Computed values

Crystal	System	Functional	Remark	Result
interstitial O in a stack of monoclinic HfO2(010) between Mo(110) electrodes with 5.6 more O per nm²	electrode side of interface 1, 3.3 Å from the interface, 9.4×10¹³ /cm²	LAK	one site in one model; not checked against measurements	formation energy at the electrode's Fermi level (against O2 molecules) -0.66 eV
Mg-for-Hf substitution in the TiN(001)/a-HfO₂/TiN(001) stack (excess O: 5.2 nm⁻²)	3.1 Å from the electrode's outer plane at interface 1, in the amorphous HfO2, at a site bonded to 1 N + 7 O, 8.6×10¹³ per cm²	r2SCAN	one site in one model; includes a wider rearrangement of the stack; not checked against measurements	formation energy at the electrode's Fermi level (against hcp Mg and hcp Hf) 3.08 eV
an O vacancy in a stack of amorphous HfO2 between TaN(001) electrodes	1.9 Å from the electrode's outer plane at interface 2, at a site bonded to 2 Hf + 1 Ta, 8.0×10¹³ per cm²	r2SCAN	one site in one model; the defect moves or rebonds away from this site; includes a wider rearrangement of the stack; not checked against measurements	formation energy at the electrode's Fermi level (against O2 molecules) 5.56 eV; scavenging energy to move this site's O into the electrode (negative if favourable) (between the electrode's inner atoms) 4.53 eV; scavenging energy to move this site's O into the electrode (negative if favourable) (in a vacancy of N that the electrode already has) 3.64 eV; energy to move this site's O to the nearer interface (negative if favourable) 1.35 eV
Cl on O's site in a stack of amorphous Al₂O₃ between Mo(110) electrodes	1.8 Å from the outermost atomic plane of the electrode at interface 1, coordinated by 1 Al and 3 Mo, 8.9×10¹³ cm⁻²	LAK	one site in one model; includes another atom's leaving its site; includes a wider rearrangement of the stack; not checked against measurements	formation energy at the electrode's Fermi level (against Cl2 molecules and O2 molecules) 3.62 eV
Al on Zr's site in a stack of orthorhombic Hf0.5Zr0.5O2 between TiN(111) electrodes with 5.6 more O per nm²	3.1 Å from the electrode's outer plane at interface 2, in the orthorhombic Hf0.5Zr0.5O2, at a site bonded to 6 O, 6.3×10¹³ per cm²	PBEsol	one site in one model; not checked against measurements	formation energy at the electrode's Fermi level (against fcc Al and hcp Zr) 0.89 eV
oxygen vacancy in TiN(001)/a-ZrO₂/TiN(001) stack with 5.2 extra O atoms per nm²	1.9 Å from the outermost atomic plane of the electrode at interface 1, coordinated by 1 Ti and 2 Zr, 8.6×10¹³ cm⁻²	LAK	one site in one model; only metastable here; includes a wider rearrangement of the stack; not checked against measurements	formation energy at the electrode's Fermi level (against O2 molecules) 5.70 eV; scavenging energy to move this site's O into the electrode (negative if favourable) (on an inner site of the electrode's N, which is pushed towards the interface or into it) 5.74 eV; scavenging energy to move this site's O into the electrode (negative if favourable) (in a vacancy of N that the electrode already has) 1.08 eV; energy to move this site's O to the nearer interface (negative if favourable) 4.72 eV
O vacancy in a TaN(001)/amorphous Al₂O₃/TaN(001) stack	3.9 angstrom from the electrode's outer atomic plane at interface no. 1, inside non-crystalline Al₂O₃, bonding partners 4 Al, 8.0×10¹³ per square centimetre	HSE06	one site in one model; includes another atom's leaving its site; includes a wider rearrangement of the stack; not checked against measurements	formation energy at the electrode's Fermi level (against O2 molecules) 6.10 eV; energy to move this site's O to the nearer interface (negative if favourable) 1.05 eV
interstitial H in a stack of amorphous HfO2 between W(110) electrodes	8.7 Å from the electrode's outer plane at interface 1, in the amorphous HfO2, 8.8×10¹³ per cm²	r2SCAN	one site in one model; includes a wider rearrangement of the stack; only one void was searched; not checked against measurements	formation energy at the electrode's Fermi level (against H2 molecules) 0.12 eV
N substituting for O in a Ti₃AlC(001)/monoclinic HfO₂(001)/Ti₃AlC(001) stack	monoclinic HfO₂ region, 8.7 Å away from the last atomic plane of the electrode at interface 1, bonded to 3×Hf, 7.5×10¹³ cm⁻²	r2SCAN	one site in one model; not checked against measurements	formation energy at the electrode's Fermi level (against N2 molecules and O2 molecules) 2.90 eV
La-for-Al substitution in the TiN(001)/a-Al₂O₃/TiN(001) stack (excess O: 5.2 nm⁻²)	3.6 Å from the electrode's outer plane at interface 1, in the amorphous Al2O3, at a site bonded to 1 N + 5 O, 8.6×10¹³ per cm²	r2SCAN	one site in one model; the defect moves or rebonds away from this site; includes a wider rearrangement of the stack; not checked against measurements	formation energy at the electrode's Fermi level (against double hcp La and fcc Al) -2.37 eV
H_O in an amorphous-SiO₂ stack between Ru(0001) electrodes carrying 1.1×10¹⁴ additional O per cm²	1.3 Å from the outermost atomic plane of the electrode at interface 1, coordinated by 1 Ru and 1 Si, 10.5×10¹³ cm⁻²	LAK	one site in one model; the defect moves or rebonds away from this site; not checked against measurements	formation energy at the electrode's Fermi level (against H2 molecules and O2 molecules) 2.88 eV
interstitial O in a stack of amorphous SiO₂ between W(110) electrodes with 1.8 more O per nm²	electrode side of interface 1, 3.6 Å from the interface, 8.8×10¹³ /cm²	HSE06	one site in one model; not checked against measurements	formation energy at the electrode's Fermi level (against O2 molecules) 0.86 eV
interstitial H in a stack of monoclinic HfO₂(001) sandwiched between TaC(001) electrodes	1.9 Å from the outermost atomic plane of the electrode at interface 1, 7.5×10¹³ cm⁻²	LAK	one site in one model; not checked against measurements	formation energy at the electrode's Fermi level (against H2 molecules) -0.29 eV
C replacing O in the Pt(111)/m-HfO₂(010)/Pt(111) MIM stack	1.3 Å from the outermost atomic plane of the electrode at interface 1, coordinated by 2 Hf and 1 Pt, 9.4×10¹³ cm⁻²	r2SCAN	one site in one model; the defect moves or rebonds away from this site; not checked against measurements	formation energy at the electrode's Fermi level (against graphite and O2 molecules) 3.45 eV
La on Zr's site in a stack of orthorhombic Hf0.5Zr0.5O2 between W(001) electrodes with 6.0 more O per nm²	interface 1, 2.7 Å from the electrode's outer plane, site bound to 7 O, 7.5×10¹³ /cm²	HSE06	one site in one model; includes a wider rearrangement of the stack; a hybrid's energy for a metal is a doubtful reference; not checked against measurements	formation energy at the electrode's Fermi level (against double hcp La and hcp Zr) -0.91 eV
oxygen vacancy in TaN(001)/a-SiO₂/TaN(001) stack with 4.0 extra O atoms per nm²	3.9 angstrom from the electrode's outer atomic plane at interface no. 2, inside non-crystalline SiO₂, bonding partners 2 Si, 8.0×10¹³ per square centimetre	r2SCAN	one site in one model; not checked against measurements	formation energy at the electrode's Fermi level (against O2 molecules) 4.57 eV; energy to move this site's O to the nearer interface (negative if favourable) 0.83 eV
oxygen vacancy in an O-rich Mo(110)/a-SiO₂/Mo(110) stack (1.8 additional O per nm²)	5.6 angstrom from the electrode's outer atomic plane at interface no. 1, inside non-crystalline SiO₂, bonding partners 2 Si, 8.9×10¹³ per square centimetre	r2SCAN	one site in one model; includes a wider rearrangement of the stack; not checked against measurements	formation energy at the electrode's Fermi level (against O2 molecules) 5.71 eV; scavenging energy to move this site's O into the electrode (negative if favourable) (between the electrode's inner atoms) 4.74 eV; energy to move this site's O to the nearer interface (negative if favourable) 1.58 eV
F on O's site in a stack of amorphous Al2O3 between Ru(0001) electrodes	8.2 Å from the electrode's outer plane at interface 1, in the amorphous Al2O3, at a site bonded to 3 Al, 10.5×10¹³ per cm²	LAK	one site in one model; includes another atom's leaving its site; includes a wider rearrangement of the stack; far spins add noise; not checked against measurements	formation energy at the electrode's Fermi level (against F2 molecules and O2 molecules) -2.83 eV
N on O's site in a stack of amorphous Ta2O5 between TiN(001) electrodes with 5.2 more O per nm²	2.0 Å from the electrode's outer plane at interface 1, at a site bonded to 1 Ta + 1 Ti, 8.6×10¹³ per cm²	HSE06	one site in one model; not checked against measurements	formation energy at the electrode's Fermi level (against N2 molecules and O2 molecules) 3.69 eV